gaseous TaBr5 (10 Pa in N2 diluent (100 Pa)) was studied in r2SCAN-D4//PBE0-D3(BJ) (remark: not checked against measurements), where its log10 of the equilibrium monomer fraction at 100 °C, per formula unit equals 0.0, its log10 of the equilibrium monomer fraction at 200 °C, per formula unit equals 0.0, its log10 of the equilibrium monomer fraction at 300 °C, per formula unit equals 0.0 and its log10 of the equilibrium monomer fraction at 400 °C, per formula unit equals 0.0.
Within PBE0-D3(BJ), gaseous Ru(CO)4 (10 Pa in N2 diluent (100 Pa)) (remark: not checked against measurements) is found to have a log10 of the equilibrium monomer fraction at 100 °C, per formula unit of -7.5, a log10 of the equilibrium monomer fraction at 200 °C, per formula unit of -3.9, a log10 of the equilibrium monomer fraction at 300 °C, per formula unit of -1.5 and a log10 of the equilibrium monomer fraction at 400 °C, per formula unit of 0.0.
gaseous TiF4 (10 Pa in 100 Pa of N2) was studied in r2SCAN-D4//PBE0-D3(BJ) (remark: not checked against measurements), where its log10 of the equilibrium monomer fraction at 100 °C, per formula unit equals 0.0, its log10 of the equilibrium monomer fraction at 200 °C, per formula unit equals 0.0, its log10 of the equilibrium monomer fraction at 300 °C, per formula unit equals 0.0 and its log10 of the equilibrium monomer fraction at 400 °C, per formula unit equals 0.0.
Within PBE0-D3(BJ), gaseous Cu(Me-amd) (10 Pa in 100 Pa of N2, Me-amd: N,N'-dimethylacetamidinate) (remark: not checked against measurements) is found to have a log10 of the equilibrium monomer fraction at 100 °C, per formula unit of -21.3, a log10 of the equilibrium monomer fraction at 200 °C, per formula unit of -15.2, a log10 of the equilibrium monomer fraction at 300 °C, per formula unit of -11.2 and a log10 of the equilibrium monomer fraction at 400 °C, per formula unit of -8.4.
Within PBE0-D3(BJ), gaseous AlH(CH3)2 (10 Pa in N2 diluent (100 Pa)) (remark: not checked against measurements) is found to have a log10 of the equilibrium monomer fraction at 100 °C, per formula unit of -4.0, a log10 of the equilibrium monomer fraction at 200 °C, per formula unit of -1.7, a log10 of the equilibrium monomer fraction at 300 °C, per formula unit of -0.3 and a log10 of the equilibrium monomer fraction at 400 °C, per formula unit of 0.0.
Within ωB97M-V//PBE0-D3(BJ), gaseous ScCp2Cl (10 Pa in N2 diluent (100 Pa)) (remark: not checked against measurements) is found to have a log10 of the equilibrium monomer fraction at 100 °C, per formula unit of -3.8, a log10 of the equilibrium monomer fraction at 200 °C, per formula unit of -1.4, a log10 of the equilibrium monomer fraction at 300 °C, per formula unit of -0.1 and a log10 of the equilibrium monomer fraction at 400 °C, per formula unit of 0.0.
Within r2SCAN-D4//PBE0-D3(BJ), gaseous Al(N(CH3)2)3 (10 Pa in 100 Pa of N2) (remark: not checked against measurements) is found to have a log10 of the equilibrium monomer fraction at 100 °C, per formula unit of -6.5, a log10 of the equilibrium monomer fraction at 200 °C, per formula unit of -3.6, a log10 of the equilibrium monomer fraction at 300 °C, per formula unit of -1.7 and a log10 of the equilibrium monomer fraction at 400 °C, per formula unit of -0.5.
gaseous MoO2F2 (10 Pa in N2 diluent (100 Pa)) was studied in ωB97M(2)//PBE0-D3(BJ) (remark: not checked against measurements), where its log10 of the equilibrium monomer fraction at 100 °C, per formula unit equals 0.0, its log10 of the equilibrium monomer fraction at 200 °C, per formula unit equals 0.0, its log10 of the equilibrium monomer fraction at 300 °C, per formula unit equals 0.0 and its log10 of the equilibrium monomer fraction at 400 °C, per formula unit equals 0.0.
gaseous ZrBr4 (10 Pa in N2 diluent (100 Pa)) was studied in ωB97M(2)//PBE0-D3(BJ) (remark: not checked against measurements), where its log10 of the equilibrium monomer fraction at 100 °C, per formula unit equals 0.0, its log10 of the equilibrium monomer fraction at 200 °C, per formula unit equals 0.0, its log10 of the equilibrium monomer fraction at 300 °C, per formula unit equals 0.0 and its log10 of the equilibrium monomer fraction at 400 °C, per formula unit equals 0.0.
gaseous TiI4 (10 Pa in N2 diluent (100 Pa)) was studied in PBE0-D3(BJ) (remark: not checked against measurements), where its log10 of the equilibrium monomer fraction at 100 °C, per formula unit equals 0.0, its log10 of the equilibrium monomer fraction at 200 °C, per formula unit equals 0.0, its log10 of the equilibrium monomer fraction at 300 °C, per formula unit equals 0.0 and its log10 of the equilibrium monomer fraction at 400 °C, per formula unit equals 0.0.
gaseous Al(CH3)3 (10 Pa in N2 diluent (100 Pa)) was studied in ωB97M(2)//PBE0-D3(BJ) (remark: not checked against measurements), where its log10 of the equilibrium monomer fraction at 100 °C, per formula unit equals 0.0, its log10 of the equilibrium monomer fraction at 200 °C, per formula unit equals 0.0, its log10 of the equilibrium monomer fraction at 300 °C, per formula unit equals 0.0 and its log10 of the equilibrium monomer fraction at 400 °C, per formula unit equals 0.0.
gaseous MoOCl3 (10 Pa in 100 Pa of N2) was studied in ωB97M-V//PBE0-D3(BJ) (remark: not checked against measurements; a ground state's spin is unsure), where its log10 of the equilibrium monomer fraction at 100 °C, per formula unit equals -0.5, its log10 of the equilibrium monomer fraction at 200 °C, per formula unit equals 0.0, its log10 of the equilibrium monomer fraction at 300 °C, per formula unit equals 0.0 and its log10 of the equilibrium monomer fraction at 400 °C, per formula unit equals 0.0.
Within ωB97M-V//PBE0-D3(BJ), gaseous Al(CH3CH(CH2)CH3)3 (10 Pa in 100 Pa of N2) (remark: not checked against measurements) is found to have a log10 of the equilibrium monomer fraction at 100 °C, per formula unit of 0.0, a log10 of the equilibrium monomer fraction at 200 °C, per formula unit of 0.0, a log10 of the equilibrium monomer fraction at 300 °C, per formula unit of 0.0 and a log10 of the equilibrium monomer fraction at 400 °C, per formula unit of 0.0.
Within ωB97M(2)//PBE0-D3(BJ), gaseous MoOF4 (10 Pa in N2 diluent (100 Pa)) (remark: not checked against measurements) is found to have a log10 of the equilibrium monomer fraction at 100 °C, per formula unit of 0.0, a log10 of the equilibrium monomer fraction at 200 °C, per formula unit of 0.0, a log10 of the equilibrium monomer fraction at 300 °C, per formula unit of 0.0 and a log10 of the equilibrium monomer fraction at 400 °C, per formula unit of 0.0.
gaseous MoO2Br2 (10 Pa in 100 Pa of N2) was studied in r2SCAN-D4//PBE0-D3(BJ) (remark: not checked against measurements), where its log10 of the equilibrium monomer fraction at 100 °C, per formula unit equals 0.0, its log10 of the equilibrium monomer fraction at 200 °C, per formula unit equals 0.0, its log10 of the equilibrium monomer fraction at 300 °C, per formula unit equals 0.0 and its log10 of the equilibrium monomer fraction at 400 °C, per formula unit equals 0.0.
gaseous TaCl5 (10 Pa in N2 diluent (100 Pa)) was studied in ωB97M(2)//PBE0-D3(BJ) (remark: not checked against measurements), where its log10 of the equilibrium monomer fraction at 100 °C, per formula unit equals 0.0, its log10 of the equilibrium monomer fraction at 200 °C, per formula unit equals 0.0, its log10 of the equilibrium monomer fraction at 300 °C, per formula unit equals 0.0 and its log10 of the equilibrium monomer fraction at 400 °C, per formula unit equals 0.0.
Within r2SCAN-D4//PBE0-D3(BJ), gaseous TaI5 (10 Pa in 100 Pa of N2) (remark: not checked against measurements) is found to have a log10 of the equilibrium monomer fraction at 100 °C, per formula unit of 0.0, a log10 of the equilibrium monomer fraction at 200 °C, per formula unit of 0.0, a log10 of the equilibrium monomer fraction at 300 °C, per formula unit of 0.0 and a log10 of the equilibrium monomer fraction at 400 °C, per formula unit of 0.0.
gaseous Cu(iPr-amd) (10 Pa in 100 Pa of N2, iPr-amd: N,N'-diisopropylacetamidinate) was studied in PBE0-D3(BJ) (remark: not checked against measurements), where its log10 of the equilibrium monomer fraction at 100 °C, per formula unit equals -20.6, its log10 of the equilibrium monomer fraction at 200 °C, per formula unit equals -14.5, its log10 of the equilibrium monomer fraction at 300 °C, per formula unit equals -10.6 and its log10 of the equilibrium monomer fraction at 400 °C, per formula unit equals -7.8.
gaseous Nb(CH3O)5 (10 Pa in 100 Pa of N2) was studied in ωB97M(2)//PBE0-D3(BJ) (remark: not checked against measurements), where its log10 of the equilibrium monomer fraction at 100 °C, per formula unit equals -2.6, its log10 of the equilibrium monomer fraction at 200 °C, per formula unit equals -0.4, its log10 of the equilibrium monomer fraction at 300 °C, per formula unit equals 0.0 and its log10 of the equilibrium monomer fraction at 400 °C, per formula unit equals 0.0.
gaseous AlI3 (10 Pa in N2 diluent (100 Pa)) was studied in PBE0-D3(BJ) (remark: not checked against measurements), where its log10 of the equilibrium monomer fraction at 100 °C, per formula unit equals -1.6, its log10 of the equilibrium monomer fraction at 200 °C, per formula unit equals -0.1, its log10 of the equilibrium monomer fraction at 300 °C, per formula unit equals 0.0 and its log10 of the equilibrium monomer fraction at 400 °C, per formula unit equals 0.0.
gaseous MoBr4 (10 Pa in 100 Pa of N2) was studied in PBE0-D3(BJ) (remark: not checked against measurements; a ground state's spin is unsure), where its log10 of the equilibrium monomer fraction at 100 °C, per formula unit equals 0.0, its log10 of the equilibrium monomer fraction at 200 °C, per formula unit equals 0.0, its log10 of the equilibrium monomer fraction at 300 °C, per formula unit equals 0.0 and its log10 of the equilibrium monomer fraction at 400 °C, per formula unit equals 0.0.
gaseous CuCl (10 Pa in N2 diluent (100 Pa)) was studied in ωB97M-V//PBE0-D3(BJ) (remark: not checked against measurements; unsure, as CCSD(T) disagrees), where its log10 of the equilibrium monomer fraction at 100 °C, per formula unit equals -17.0, its log10 of the equilibrium monomer fraction at 200 °C, per formula unit equals -11.6, its log10 of the equilibrium monomer fraction at 300 °C, per formula unit equals -8.2 and its log10 of the equilibrium monomer fraction at 400 °C, per formula unit equals -5.9.
Within CCSD(T)//PBE0-D3(BJ), gaseous TaF5 (10 Pa in N2 diluent (100 Pa)) (remark: not checked against measurements) is found to have a log10 of the equilibrium monomer fraction at 100 °C, per formula unit of -2.5, a log10 of the equilibrium monomer fraction at 200 °C, per formula unit of -0.2, a log10 of the equilibrium monomer fraction at 300 °C, per formula unit of 0.0 and a log10 of the equilibrium monomer fraction at 400 °C, per formula unit of 0.0.
Within CCSD(T)//PBE0-D3(BJ), gaseous Al(C2H5)3 (10 Pa in 100 Pa of N2) (remark: not checked against measurements) is found to have a log10 of the equilibrium monomer fraction at 100 °C, per formula unit of 0.0, a log10 of the equilibrium monomer fraction at 200 °C, per formula unit of 0.0, a log10 of the equilibrium monomer fraction at 300 °C, per formula unit of 0.0 and a log10 of the equilibrium monomer fraction at 400 °C, per formula unit of 0.0.